Simulation summary

Y2In3Al3 (space group Pmmm, No. 47) by r²SCAN -> maximum ρλ over the transport axes 15.1 ×10⁻¹⁶ Ω m²
RbNi(SeO4)2 (space group R-3, No. 148) by r²SCAN+U -> electron band mass 7.00 m0
KCmS2 (space group R-3m, No. 166) by r²SCAN+rVV10 -> splitting between the top valence band and the next same-spin band 0.01 eV
Ca2NiGa3 (space group Cm, No. 8) by r²SCAN -> CIELAB lightness L* 80, redness (a*) -1, b* coordinate in CIELAB colour space 2, C* 3
BaNiPaSe4 (space group P2_1/m, No. 11) by r²SCAN+rVV10 -> avg. Bader charge (Ba) 1.44 e, avg. Bader charge (Ni) 0.22 e, avg. Bader charge (Pa) 2.08 e, avg. Bader charge (Se) -0.94 e
V12Au3Ge (space group Pmmm, No. 47) by r²SCAN -> nearest-neighbour V–V distance 2.38 angstrom, minimum vanadium–germanium bond distance d_min 2.66 angstrom, minimum vanadium–gold bond distance d_min 2.71 angstrom
zirconium phosphate sulfate (Zr2(PO4)2(SO4)) (space group Cc, No. 9) by r²SCAN -> per-atom electron population of the occupied O(2p) states 4.9, occupied O 2p band center relative to the valence band maximum -2.85 eV
TiCu2Zn (space group P4/mmm, No. 123) by r²SCAN -> avg. Bader charge (Ti) 1.19 e, avg. Bader charge (Cu) -0.66 e, avg. Bader charge (Zn) 0.13 e
LaAg(CO3)2 (space group C2/c, No. 15) by r²SCAN -> enthalpy of formation -1.9 eV atom⁻¹
Y2AlSn (space group Amm2) by r²SCAN -> interband part of Im ε(ω) at a photon energy of 3 eV 12, interband part of Im ε(ω) at a photon energy of 5 eV 12
RbNaReBr6 (space group P-31c, No. 163) by r²SCAN+rVV10 -> effective mass of holes in the a–b plane 5.7 m0, effective hole mass along the crystallographic c axis 20 m0
CsPb2InCl8 (space group P-1) by r²SCAN+rVV10 -> theoretical direct band gap with SOC 3.47 eV
Ba5As2OS (space group Cmc21) by r²SCAN+rVV10 -> bandgap pressure coefficient αP -26.3 meV/GPa, theoretical change in band gap per unit volumetric strain 0.83 eV, theoretical derivative of the smallest direct gap with respect to ln V 0.83 eV, hydrostatic bulk modulus 31.7 GPa
Hf2NbZn2 (space group C2/m, No. 12) by r²SCAN -> spectral extent of optical hyperbolicity 0.00 eV, ⟨ε2^inter⟩ (800–2500 nm) 49
Co5PdS8 (space group F-43m, No. 216) by HSE -> theoretical bandgap Eg for a single spin orientation 1.48 eV
CsBeCl3 (space group C2/m, No. 12) by r²SCAN+rVV10 -> ΔE_hull 0.0 meV per atom, cohesion energy 3.77 eV atom⁻¹, mass density 3.00 g cm⁻³
Sr3SnGe3 (space group Cmcm, No. 63) by r²SCAN -> avg. Bader charge (Sr) 1.33 e, avg. Bader charge (Sn) -0.57 e, avg. Bader charge (Ge) -1.14 e
ScMnNiP2 (space group I-4m2) by r²SCAN (remark: With all its spins parallel, the crystal lies 7.8 meV per spin above this order in r2SCAN, which is far less than in the model. So its spins don't follow the model, and none of these values can be relied on) -> mean Mn spin moment together with the spin it induces in its surroundings 3.04 μB
Y2Mg (space group P4/mmm) by r²SCAN -> enthalpy of formation -0.1 eV atom⁻¹
C14H18Ag2Br4N2 (space group P2_1/c, No. 14) by r²SCAN+rVV10 -> elastic stiffness constant C44 8.1 GPa, elastic stiffness constant C55 4.6 GPa, elastic stiffness constant C66 5.3 GPa, elastic stiffness constant C15 1.8 GPa, elastic stiffness constant C25 1.8 GPa, elastic stiffness constant C35 1.9 GPa
SnP15 (space group P-1, No. 2) by r²SCAN+rVV10 -> elastic stiffness constant C11 40.9 GPa, elastic stiffness constant C12 17.1 GPa, elastic stiffness constant C13 9.1 GPa, elastic stiffness constant C22 148 GPa, elastic stiffness constant C23 10.2 GPa, elastic stiffness constant C33 35.4 GPa
LaSe2F (space group Pm) by r²SCAN+rVV10 -> elastic stiffness constant C44 13.8 GPa, elastic stiffness constant C55 10.0 GPa, elastic stiffness constant C66 11.7 GPa, elastic stiffness constant C15 4.7 GPa, elastic stiffness constant C25 4.9 GPa, elastic stiffness constant C35 9.7 GPa
Mn2SiF8 (space group C2/m, No. 12) by r²SCAN+U shifted to the HSE06 gap -> energy at which direct absorption first reaches 1 per micrometre 7.18 eV, theoretical optical absorption onset relative to Eg 1.08 eV, energy at which direct absorption first reaches 10 per micrometre 8.17 eV, absorption coefficient at 589 nm from direct transitions 0.00 per μm, ideal solar conversion efficiency of a 0.5 micron thick PV cell without phonon-assisted absorption 0.0 %
Zr6TiGa2 (space group P-62m, No. 189) by r²SCAN -> maximum ρλ over the transport axes 19.4 ×10⁻¹⁶ Ω m²
FeIn2SnO6 (space group P1, No. 1) by r²SCAN+U -> elastic stiffness constant C24 3.3 GPa, elastic stiffness constant C25 -4.5 GPa, elastic stiffness constant C26 0.1 GPa, elastic stiffness constant C34 1.1 GPa, elastic stiffness constant C35 -6.4 GPa, elastic stiffness constant C36 -2.4 GPa
crawfordite (Na3Sr(CO3)(PO4)) by r²SCAN -> minimum carbon–oxygen bond distance d_min 1.28 angstrom, minimum phosphorus–oxygen bond distance d_min 1.54 angstrom, minimum sodium–oxygen bond distance d_min 2.25 angstrom, minimum strontium–oxygen bond distance d_min 2.49 angstrom
NaPd6InO8 (space group Pm-3) by HSE -> theoretical bandgap energy 0.6 eV
Hf3Ti4Sn2 (space group C2/m, No. 12) by r²SCAN -> per-atom electron population of the occupied Sn(5p) states 3.2, DOS-weighted average of E − EF over occupied Sn 5p states -3.24 eV
Ca6ZnIn (space group I4/mmm, No. 139) by r²SCAN -> real part of the relative permittivity at 633 nm -9.4, imaginary part of the dielectric function at 633 nm 4.7
Mn2Al3 (space group I4/mmm, No. 139) by r²SCAN -> maximum ρλ over the transport axes 35.7 ×10⁻¹⁶ Ω m²
K2ThIrO6 (space group Fm-3m, No. 225) by r²SCAN -> minimum iridium–oxygen bond distance d_min 1.92 angstrom, minimum thorium–oxygen bond distance d_min 2.28 angstrom, minimum potassium–oxygen bond distance d_min 2.98 angstrom
La2Ir3CuSn4 (space group P-4m2, No. 115) by r²SCAN -> CIELAB lightness L* 74, redness (a*) 3, b* coordinate in CIELAB colour space 6, C* 6